DFT results

Task: estimate the PBEsol result for NbFeBe in Imma.
Answer: modulus of elasticity in shear 98 GPa and Young's modulus 253 GPa

Task: estimate the r²SCAN+U result for MgMn2(PO4)2 in #14.
Answer: modulus of elasticity in shear 42 GPa and Young's modulus 109 GPa

Q: What does r²SCAN+rVV10 give for ZrCoIn in #189?
A: The modulus of elasticity in shear is 62 GPa and the Young's modulus is 161 GPa.

Task: estimate the r2SCAN result for LiBiSiO4 in #62.
Answer: modulus of elasticity in shear 33 GPa and Young's modulus 87 GPa

Q: What does r2SCAN give for Tc3Ni in #221?
A: The modulus of elasticity in shear is 137 GPa and the Young's modulus is 358 GPa.

Task: estimate the r2SCAN result for ScGe3 in #63.
Answer: modulus of elasticity in shear 62 GPa and Young's modulus 150 GPa

Q: What does r²SCAN+U give for Na3MoO4 in #31?
A: The modulus of elasticity in shear is 14 GPa and the Young's modulus is 37 GPa.

Task: estimate the PBEsol result for ScVGe in #139.
Answer: modulus of elasticity in shear 41 GPa and Young's modulus 111 GPa

Q: What does r2SCAN give for Na2ZnSi2O6 in #43?
A: The modulus of elasticity in shear is 36 GPa and the Young's modulus is 91 GPa.

Q: What does r²SCAN+rVV10 give for YTe in #194?
A: The modulus of elasticity in shear is 34 GPa and the Young's modulus is 86 GPa.

Task: estimate the r2SCAN result for ErZrN2 in #166.
Answer: modulus of elasticity in shear 164 GPa and Young's modulus 396 GPa

Task: estimate the r²SCAN+rVV10 result for VIn7Ga8Sb16 in #121.
Answer: modulus of elasticity in shear 26 GPa and Young's modulus 66 GPa